Relaxed structures from a DFT study of interstitial C near the interface of SiO2 on the polar faces of 4H-SiC (model 3)

They can include metastable forms and reference structures, such as a clean host or a free molecule. Learned potentials proposed many of the starting structures, and made any amorphous part.

A periodic cell (C183H16O124Si238, charge -2), relaxed in HSE06:
561
Lattice="10.6704 11.089 0 -11.524 11.089 0 -0.2774 0.1456 26.3739" pbc="T T T"
C 4.11 4.489 0.614
C 3.27 7.476 0.584
C 3.689 15.588 0.609
C 2.842 18.579 0.593
C -0.975 3.011 0.737
C 1.147 5.218 0.749
C 5.503 9.64 0.683
C -5.593 9.651 0.684
C -3.493 11.88 0.674
C 7.599 11.875 0.68
C -6.501 12.613 0.709
C 4.597 12.614 0.704
C 1.526 13.272 0.749
C -1.398 14.104 0.734
C -4.4 14.85 0.688
C 6.702 14.854 0.679
C 0.031 0.053 0.757
C 1.95 2.181 0.756
C -1.807 5.966 0.796
C -4.79 6.712 0.765
C 6.306 6.705 0.768
C 0.329 8.171 0.792
C -2.59 8.979 0.818
C 8.509 8.977 0.818
C -8.693 10.413 0.838
C 2.41 10.41 0.833
C -0.392 11.143 0.75
C 0.723 16.312 0.751
C -2.232 17.057 0.793
C -0.098 19.262 0.8
Si -7.817 13.837 1.25
Si 3.282 13.841 1.242
Si 0.719 3.496 1.346
Si -2.255 4.242 1.329
Si 2.858 5.736 1.272
Si -6.09 7.944 1.306
Si 5.005 7.936 1.307
Si -6.917 10.886 1.292
Si 4.183 10.883 1.287
Si -1.755 12.355 1.282
Si 9.337 12.352 1.287
Si -4.793 13.114 1.32
Si 6.304 13.116 1.317
Si 0.296 14.588 1.344
Si -2.682 15.332 1.327
Si -5.686 16.068 1.314
Si 5.416 16.072 1.309
Si 2.434 16.832 1.273
Si -0.111 6.455 1.373
Si -3.073 7.204 1.355
Si 2.026 8.656 1.371
Si -0.872 9.445 1.411
Si -3.924 10.184 1.371
Si 7.171 10.179 1.373
Si -0.537 17.545 1.376
Si -3.501 18.291 1.353
Si 1.596 19.75 1.383
Si -1.301 20.534 1.418
Si -9.906 11.634 1.63
Si 1.197 11.633 1.625
C 0.741 3.496 3.231
C -2.249 4.235 3.217
C 2.88 5.728 3.176
C -0.103 6.457 3.25
C -3.086 7.215 3.233
C -6.092 7.941 3.199
C 5.005 7.939 3.197
C -3.935 10.162 3.238
C 7.163 10.161 3.239
C -6.934 10.887 3.201
C 4.166 10.887 3.196
C -1.798 12.366 3.197
C 9.297 12.363 3.204
C -4.801 13.109 3.203
C 6.296 13.11 3.201
C -7.807 13.847 3.168
C 3.292 13.85 3.165
C 0.317 14.588 3.23
C -2.674 15.326 3.216
C -5.671 16.066 3.197
C 5.428 16.068 3.195
C 2.455 16.82 3.179
C -3.511 18.303 3.232
C 2.037 8.664 3.253
C -0.924 9.426 3.281
C -0.529 17.548 3.254
C 1.609 19.755 3.264
C -1.352 20.514 3.289
C -9.915 11.631 3.417
C 1.185 11.633 3.41
Si 2.453 3.998 3.83
Si -3.525 5.474 3.843
Si 4.578 6.214 3.834
Si 6.72 8.431 3.849
Si -3.088 13.598 3.84
Si 8.007 13.597 3.844
Si -6.093 14.343 3.825
Si 5.005 14.344 3.825
Si 2.029 15.089 3.832
Si -3.954 16.563 3.841
Si 4.154 17.304 3.835
Si 0.305 1.793 3.913
Si -0.538 4.734 3.863
Si 1.606 6.943 3.869
Si -1.375 7.695 3.881
Si -4.377 8.432 3.851
Si -7.358 9.168 3.865
Si 3.739 9.168 3.861
Si 0.765 9.885 3.943
Si -2.222 10.654 3.871
Si 8.873 10.652 3.88
Si -5.227 11.385 3.851
Si 5.871 11.386 3.85
Si -8.185 12.136 3.891
Si 2.915 12.137 3.888
Si -0.12 12.883 3.906
Si -0.963 15.824 3.864
Si 1.18 18.032 3.874
Si -1.803 18.784 3.884
Si 0.336 20.974 3.951
C 2.458 3.994 5.723
C -0.53 4.735 5.748
C -3.522 5.474 5.733
C 4.584 6.216 5.721
C -4.377 8.428 5.739
C 6.723 8.428 5.733
C 3.739 9.173 5.746
C -5.225 11.382 5.737
C 5.874 11.383 5.737
C -3.09 13.601 5.731
C 8.005 13.6 5.736
C -6.085 14.344 5.718
C 5.012 14.343 5.72
C 2.034 15.087 5.73
C -3.949 16.564 5.731
C 4.16 17.304 5.726
C 0.315 1.787 5.786
C 1.609 6.949 5.752
C -1.38 7.695 5.762
C -7.359 9.172 5.753
C 0.758 9.901 5.807
C 8.864 10.647 5.766
C -2.233 10.651 5.754
C -8.197 12.132 5.77
C 2.901 12.133 5.767
C -0.111 12.879 5.777
C -0.954 15.827 5.751
C 1.184 18.038 5.76
C -1.807 18.783 5.768
C 0.331 20.989 5.817
Si 0.755 3.514 6.389
Si -2.236 4.241 6.362
Si 2.884 5.714 6.366
Si -0.097 6.46 6.383
Si -3.089 7.2 6.37
Si -6.082 7.934 6.371
Si 5.018 7.937 6.365
Si 2.04 8.668 6.406
Si -0.958 9.419 6.403
Si -3.941 10.149 6.371
Si 7.151 10.146 6.378
Si -6.926 10.893 6.383
Si 4.173 10.891 6.384
Si -9.916 11.642 6.407
Si 1.179 11.643 6.399
Si -1.813 12.373 6.383
Si 9.281 12.373 6.39
Si -4.802 13.111 6.351
Si 6.293 13.109 6.359
Si -7.786 13.862 6.371
Si 3.313 13.858 6.376
Si 0.33 14.601 6.387
Si -2.663 15.332 6.358
Si -5.662 16.074 6.353
Si 5.439 16.069 6.355
Si 2.461 16.807 6.376
Si -0.524 17.553 6.387
Si -3.52 18.289 6.371
Si 1.613 19.757 6.409
Si -1.385 20.503 6.415
C -2.227 4.246 8.237
C 2.882 5.71 8.236
C -3.081 7.202 8.247
C 5.022 7.935 8.234
C -4.803 13.107 8.226
C 6.291 13.105 8.236
C -7.791 13.859 8.245
C -2.653 15.336 8.231
C -5.663 16.076 8.231
C 5.438 16.069 8.236
C -3.511 18.291 8.248
C 0.762 3.515 8.271
C -0.092 6.466 8.256
C -6.084 7.93 8.252
C 2.037 8.672 8.279
C -0.961 9.428 8.276
C -3.94 10.14 8.252
C 7.15 10.137 8.261
C -6.933 10.89 8.256
C 4.167 10.89 8.253
C -9.92 11.644 8.292
C 1.17 11.648 8.277
C -1.808 12.369 8.252
C 9.286 12.369 8.259
C 3.305 13.855 8.253
C 0.336 14.601 8.27
C 2.46 16.809 8.259
C -0.515 17.564 8.268
C 1.61 19.762 8.289
C -1.382 20.508 8.297
Si -3.937 3.746 8.847
Si -4.371 14.845 8.833
Si 2.041 2.286 8.921
Si -0.949 3.006 8.88
Si 4.15 4.49 8.894
Si 1.186 5.245 8.917
Si -1.793 5.978 8.886
Si -4.784 6.708 8.868
Si 6.303 6.716 8.878
Si 3.327 7.419 8.886
Si 0.311 8.193 8.913
Si -2.649 8.915 8.923
Si 8.438 8.915 8.925
Si 5.434 9.65 8.903
Si -5.65 9.655 8.879
Si -8.639 10.402 8.908
Si 2.456 10.416 8.899
Si -0.533 11.145 8.931
Si 10.561 11.147 8.928
Si -3.513 11.871 8.862
Si 7.576 11.866 8.871
Si -6.521 12.626 8.868
Si 4.574 12.615 8.889
Si 1.612 13.364 8.93
Si -1.377 14.091 8.873
Si 3.728 15.57 8.892
Si 0.755 16.327 8.906
Si -2.224 17.068 8.876
Si 2.883 18.526 8.914
Si -0.098 19.285 8.938
C -3.929 3.746 10.709
C -4.774 6.711 10.739
C 3.329 7.4 10.736
C -3.518 11.859 10.729
C 7.571 11.852 10.736
C -6.529 12.622 10.744
C -1.374 14.083 10.745
C -4.363 14.846 10.689
C -0.114 0.067 10.829
C -0.943 2.996 10.752
C 4.143 4.487 10.778
C 1.183 5.252 10.811
C -1.772 5.983 10.762
C 0.298 8.214 10.781
C -2.639 8.908 10.831
C -5.654 9.648 10.756
C 5.428 9.643 10.789
C -8.641 10.408 10.791
C 2.442 10.437 10.758
C -0.546 11.159 10.838
C 4.561 12.61 10.768
C -9.477 13.381 10.822
C 1.612 13.372 10.837
C 3.721 15.571 10.778
C 0.753 16.335 10.795
C -2.2 17.073 10.751
C -5.21 17.811 10.751
C 2.876 18.524 10.813
C -0.089 19.303 10.848
C -3.072 19.995 10.83
Si -2.204 4.254 11.323
Si -5.219 4.98 11.303
Si 2.049 8.675 11.326
Si -4.801 13.112 11.271
Si 6.286 13.097 11.297
Si -2.644 15.337 11.295
Si -5.657 16.081 11.306
Si 0.747 3.532 11.418
Si -3.062 7.159 11.435
Si -6.068 7.916 11.376
Si 4.99 7.916 11.445
Si -3.941 10.136 11.377
Si 7.139 10.131 11.403
Si -6.925 10.891 11.374
Si 4.138 10.865 11.436
Si -9.916 11.652 11.424
Si -1.852 12.385 11.432
Si 9.236 12.386 11.417
Si 0.314 14.61 11.404
Si -0.509 17.571 11.447
Si -3.503 18.244 11.43
Si 2.876 5.728 11.508
Si -0.066 6.508 11.471
Si -9.045 8.701 11.469
Si -0.93 9.443 11.525
Si 1.168 11.629 11.472
Si -7.759 13.873 11.47
Si 3.33 13.855 11.483
Si 2.45 16.794 11.455
Si -1.378 20.53 11.502
C 2.327 8.429 12.999
C -5.235 4.987 13.116
C -4.803 13.085 13.076
C 6.283 13.07 13.106
C -2.612 15.347 13.11
C -5.658 16.069 13.118
C -2.164 4.267 13.15
C -6.064 7.881 13.247
C -3.972 10.115 13.248
C 0.722 3.527 13.296
C 5.065 7.857 13.329
C 7.14 10.104 13.275
C -6.909 10.879 13.251
C 4.153 10.866 13.321
C -9.913 11.679 13.299
C 9.186 12.4 13.326
C 0.281 14.647 13.275
C -3.465 18.186 13.337
C -0.042 6.528 13.373
C -3.06 7.115 13.358
C -9.009 8.734 13.392
C 1.138 11.701 13.363
C -1.914 12.41 13.365
C -7.716 13.851 13.442
C 2.447 16.785 13.395
C -0.473 17.595 13.363
C 2.893 5.627 13.459
C -0.967 9.493 13.488
C 3.358 13.87 13.465
C -1.364 20.56 13.453
Si -5.208 11.426 13.748
Si 0.242 1.802 13.811
Si -2.813 2.661 13.848
Si -4.349 8.352 13.826
Si 5.867 11.395 13.806
Si -3.239 13.751 13.84
Si 4.209 17.23 13.841
Si -0.538 4.81 13.902
Si -3.549 5.274 13.87
Si 4.635 6.129 13.887
Si 6.765 8.325 13.859
Si -7.238 9.163 13.932
Si -8.16 12.108 13.898
Si -0.191 12.939 13.859
Si -5.869 14.389 13.871
Si 5.219 14.386 13.885
Si -1.018 15.878 13.865
Si -3.981 16.355 13.856
Si -1.352 7.704 14.014
Si -10.286 9.997 14.038
Si -2.339 10.672 13.979
Si 8.783 10.676 13.974
Si 2.898 12.091 13.955
Si 1.966 15.041 14.012
Si 1.24 18.103 14
Si -1.799 18.783 13.989
Si 2.411 3.908 14.054
Si 1.709 7.051 14.081
Si 3.766 9.113 14.071
C 1.949 8.916 14.419
Si 0.669 10.128 14.355
C -3.933 3.74 15.094
C -4.349 14.816 15.081
O 0.098 1.796 15.42
O -5.109 11.642 15.367
O 6.066 11.64 15.418
O 4.854 5.906 15.509
H -1.397 7.664 15.496
O -4.403 8.242 15.452
O 6.903 8.201 15.481
O -8.101 11.915 15.521
O -0.348 13.155 15.467
O -1.38 15.999 15.49
O 4.383 17.022 15.46
H -1.795 18.765 15.469
O -0.759 4.882 15.552
O -6.875 9.143 15.566
O -2.673 10.687 15.614
O 8.528 10.73 15.614
O 2.895 11.967 15.585
O 1.411 18.337 15.632
O 2.056 3.554 15.681
O 1.735 6.625 15.743
O 4.489 9.169 15.655
O -10.061 10.213 15.689
O 1.618 14.891 15.652
O 0.595 10.678 15.95
H -3.921 3.73 16.178
H -4.344 14.81 16.165
Si -4.019 11.099 16.423
Si 0.996 2.58 16.496
Si -5.562 8.735 16.463
Si 5.757 8.703 16.514
Si 7.187 11.112 16.453
Si 0.586 13.932 16.523
Si -9.115 11.228 16.57
Si 1.824 11.451 16.681
Si -0.495 4.835 17.144
Si 4.816 6.036 17.104
Si -1.071 16.117 17.065
Si 4.229 17.134 17.05
Si 1.425 17.922 17.191
Si 1.913 6.572 17.318
O -4.819 9.942 17.254
O 6.513 9.909 17.311
O -9.838 12.475 17.328
O -3.66 12.289 17.438
O 1.323 12.824 17.415
O 0.058 17.175 17.408
O -0.068 3.307 17.473
O -5.92 7.527 17.478
O 5.444 7.472 17.525
O 7.526 12.314 17.468
O -0.424 14.712 17.519
O 2.694 16.983 17.487
O 3.336 5.919 17.698
O 0.734 5.614 17.817
O -8.342 10.525 17.796
O -5.907 15.89 17.774
O 5.013 15.944 17.79
O 2.573 10.645 17.852
O -1.721 5.498 17.988
O -2.241 16.685 18.04
O 1.773 7.82 18.372
O 1.422 18.987 18.415
Si -3.903 12.717 18.948
Si 7.179 12.777 18.947
O 6.573 14.274 18.985
O -4.412 14.241 19.079
Si -5.723 15.183 19.202
Si 5.254 15.182 19.187
Si -1.474 6.247 19.421
O -0.61 7.629 19.45
Si 2.522 10.543 19.45
Si -8.473 10.551 19.405
O -0.995 18.807 19.448
Si -1.902 17.447 19.455
O 4.005 14.249 19.625
O -6.987 14.274 19.648
Si 0.906 8.175 19.696
O -4.99 11.75 19.679
O 6.114 11.787 19.68
O -2.494 12.572 19.737
Si 0.513 19.352 19.715
O -9.898 9.869 19.843
O 8.557 12.75 19.801
O -2.947 6.646 19.945
O -7.232 9.631 19.92
O 3.81 9.642 19.884
O 1.14 9.781 19.88
O -8.403 12.046 20.039
O -3.332 17.88 20.044
O 2.582 12.017 20.147
O -5.15 5.209 20.325
O -5.475 16.326 20.316
O -0.742 5.147 20.374
O -1.124 16.344 20.372
O -5.207 7.858 20.522
O 5.848 7.888 20.5
Si -4.325 6.527 20.758
Si -7.629 13.278 20.757
Si 3.394 13.272 20.774
Si -4.75 17.689 20.775
Si -6.294 8.94 21.037
Si 4.747 8.958 21.007
O 1.361 7.561 21.147
O 0.964 18.747 21.164
Si -5.216 11.686 21.29
Si 5.845 11.705 21.282
Si -2.423 12.718 21.336
Si 8.612 12.79 21.404
O -5.477 10.157 21.749
O 5.556 10.177 21.725
O -6.465 12.625 21.68
O 4.6 12.653 21.663
O -2.01 14.214 21.707
Si -0.739 4.486 21.837
O -8.564 14.135 21.752
O 2.495 14.163 21.773
Si -1.17 15.578 21.789
O -1.679 3.179 21.89
O -3.882 12.324 21.95
O 3.788 8.159 22.022
O -1.381 11.688 22
O 9.681 11.748 22.011
O 7.164 12.325 21.986
O 2.834 5.691 22.101
O -7.262 8.155 22.055
O 2.386 16.817 22.098
O -3.952 6.335 22.328
Si 2.474 7.263 22.279
Si 2.063 18.393 22.297
O 0.72 4.137 22.404
O 0.273 15.292 22.43
O -4.438 17.516 22.36
Si 2.316 4.248 22.612
Si 1.872 15.377 22.625
O -1.415 5.551 22.829
O -1.967 16.524 22.803
O -2.319 9.593 23.274
O 8.748 9.649 23.278
Si -2.836 5.965 23.423
Si -1.587 11.028 23.45
Si -3.315 17.09 23.426
Si 9.494 11.074 23.458
O 2.039 7.575 23.851
O 1.605 18.707 23.858
O -0.122 11.031 24.127
O -11.232 11.05 24.127
O 2.691 4.178 24.203
O 2.273 15.308 24.21
O -2.486 7.247 24.319
O -2.816 18.37 24.259
Si -3.04 8.727 24.434
Si -3.441 19.821 24.431
O -3.33 4.869 24.474
O -4.647 8.664 24.522
O -2.508 11.875 24.459
O 8.589 11.931 24.477
O -3.879 16.089 24.531
O 6.481 8.601 24.553
O -6.287 15.127 24.64
O 4.844 15.235 24.617
O -7.136 9.127 24.702
O 3.987 9.074 24.689
O -5.163 11.145 24.69
O 5.969 11.076 24.678
O 6.664 13.497 24.681
O -4.3 13.554 24.668
O 4.087 6.368 24.768
O 3.652 17.508 24.772
Si 3.183 7.701 25.047
Si 3.9 4.789 25.119
Si -7.925 7.745 25.059
Si 3.484 15.926 25.118
Si 5.399 9.65 25.208
Si -5.717 9.702 25.205
Si -3.927 12.093 25.197
Si 7.153 12.073 25.204
Si -4.79 14.965 25.216
Si 6.319 14.957 25.201
Si -10.709 11.488 25.581
Si 0.396 11.485 25.576
O 1.361 1.966 25.73
O 0.935 13.057 25.723
O -2.546 9.4 25.807
O 8.566 9.404 25.809
O -9.363 10.554 25.805
O 1.747 10.558 25.799
H -1.219 3.178 26.013
H 0.816 5.355 26.026
H 6.049 6.847 26.048
H -5.048 6.86 26.044
H -6.773 12.743 25.986
H 4.329 12.743 25.981
H -1.641 14.273 26.011
H 0.393 16.451 26.027
H -2.057 6.129 26.082
H 0.048 8.327 26.07
H -2.478 17.221 26.078
H -0.377 19.421 26.078
